DFT results

HSE06 predicts that trigonal Mg2Cd2S3Te (space group P3m1) has a calculated minimum direct band gap of 1.054 eV.
r2SCAN+SOC gives the neutral point defect V(Mo) (next to 8 W) in orthorhombic TaW3Mo4 (space group Pmmm) (supercell size: 32 atoms) a DOS near EF (about ±0.4 eV) of 0.474 states/eV per atom.
SG4 predicts that the point defect La(Sc) in tetragonal ScIrAu2 (space group P4/mmm) (1/8 substitution) (remark: doubtful: it includes the strain energy of another functional's geometry) has a substitution energy E_sub of 1.24 eV.
HISS+SOC predicts that the cubic AuNiSb (110) surface (space group F-43m) (10.6 Å slab) (remark: doubtful: it includes the strain energy of another functional's geometry) has an E_surf of 0.99 J/m^2.
r2SCAN gives hexagonal Hf3Ta2Ga3 (space group P63/mcm) a unit cell dimension a of 7.878 Å and a c of 5.432 Å.
optB88-vdW gives the neutral point defect B(i) in hexagonal Zr3Ti3Ge2P (space group P-62m) (27-atom supercell, elemental reference states) (remark: doubtful: it includes the strain energy of another functional's geometry) a defect formation energy of 1.01 eV.
r2SCAN+D3(BJ)-ATM gives the neutral point defect V(Al) (site 2 of 2) in tetragonal TiAgAl2 (space group I-4m2) (supercell size: 36 atoms) a DOS near EF (about ±0.4 eV) of 0.746 states/eV per atom.
HSE06 gives the point defect Hf(Pd) in PdCoO2 delafossite (1/7 substitution) a substitution energy E_sub of -3.50 eV.
HSE06 predicts that the beta-LiSn (001) surface (4.3 Å slab) has a DOS near EF (about ±0.2 eV) of 0.461 states/eV per atom.
HSEsol gives a neutral In vacancy (site 2 of 3) in Sc3In5 (space group Cmmm) (32-atom cell) a DOS near EF (about ±0.4 eV) of 0.492 states/eV per atom.
BLYP gives the monoclinic Pb4Se3Te (100) surface (space group P21/m) (10.1 Å slab) (remark: doubtful: the cells may differ in a second way, such as a distortion that only some of them made, so their differences needn't come from the stated change) a calculated minimum direct band gap of 1.128 eV.
MVS predicts that the (11-20) surface of Ca3N2 (space group P-3m1) (11.5 Å film) has an E_vac − E_VBM of 2.86 eV.
PBEsol gives a nanosheet of VTeSe4 a unit cell dimension a of 5.828 Å, a unit-cell parameter b of 16.84 Å and a thickness between the outermost atoms of 3.922 Å.
optB88-vdW gives the tetragonal Ta2Rh (101) surface (space group I4/mcm) (11.9 Å slab) a DOS near EF (about ±0.2 eV) of 0.976 states/eV per atom.
r2SCAN+D3(BJ)-ATM gives orthorhombic Ba2TaAs3 (space group Cmcm) a DOS near EF (about ±0.4 eV) of 0.250 states/eV per atom.
PBEsol gives rhombohedral Al6N5As (space group R3) a unit cell dimension a of 5.643 Å and a c of 15.68 Å.
WC gives the point defect Ga(Sn) in monoclinic SnGe2Si9 (space group Cm) (1/4 substitution) (remark: doubtful: it includes the strain energy of another functional's geometry) a substitution energy E_sub of -0.02 eV.
PBEsol gives the neutral point defect V(Cu) in triclinic BaCuBiTe3 (space group P-1) (36-atom supercell, elemental reference states) a defect formation energy of 0.32 eV.
r2SCAN predicts that the cubic Rb2MnHgCl6 (100) surface (space group Fm-3m) (14.4 Å slab) (remark: not the ground state) has a net magnetic moment μ of 0.50 μB/atom.
HSE06 gives the tetragonal YHf2Rh3 (110) surface (space group P4/mmm) (9.1 Å slab) a DOS near EF (about ±0.2 eV) of 0.493 states/eV per atom.
HSE12 gives the tetragonal BaGaAlTe4 (100) surface (space group P4/nbm) (16.8 Å slab) an E_vac − E_VBM of 6.09 eV.
r2SCAN+D3(BJ) gives a nanosheet of rhombohedral HfZr2S3Se3 (space group R3) (1-layer-thick film) a cleavage energy of 0.34 J/m^2.
HSE06 gives the orthorhombic W3CrB4 (010) surface (space group Imm2) (7.7 Å slab) (remark: doubtful) a work function φ of 4.64 eV.
HSE06 gives the tetragonal MgHf2Zr (110) surface (space group P4mm) (4.4 Å slab) a calculated band gap of 0.00 eV.
r2SCAN predicts that a (001)-oriented film of indium orthovanadate (thickness ≈ 7 Å) has an electron affinity χ of 4.78 eV.
r2SCAN gives the neutral point defect Ga(Mg) in rhombohedral MgZnGa4O8 (space group R3m) (56-atom supercell, elemental reference states) a defect formation energy of 3.43 eV.
HSE12 gives SrCaBi2O6 (space group R3) a calculated band gap of 1.58 eV.
r2SCAN+SOC gives a neutral Hf vacancy (site 2 of 5) in Hf8C3N3 (space group P-1) (28-atom cell) a DOS near EF (about ±0.4 eV) of 0.355 states/eV per atom.
r2SCAN predicts that the (001) surface of CaNi4Si2 (space group P42/mnm) (5.4 Å film) has an E_surf of 1.89 J/m^2.
HSEsol gives the tetragonal Sr2Fe2OSe2F2 (100) surface (space group I4/mmm) (6.0 Å slab) (remark: doubtful: it includes the strain energy of another functional's geometry) an E_surf of 1.06 J/m^2.
r2SCAN gives trigonal W2Si (space group P-31m) an enthalpy of formation of 0.58 eV per atom.
HSE06 gives the neutral point defect V(Ca) (next to 6 Ge) in hexagonal CaInGe (space group P63/mmc) (supercell size: 36 atoms) a DOS near EF (about ±0.4 eV) of 0.129 states/eV per atom.